Calculations on Ba4Nb2O9 (space group P321) with HSE06 hybrid DFT yield a computed smallest direct band-gap energy Eg,dir of 5.25 eV.

Calculations on Ag2BiCsS3 (space group P2_1/c, #14) with DD-r2SCANH with spin-orbit coupling yield a computed band gap Eg of 1.51 eV.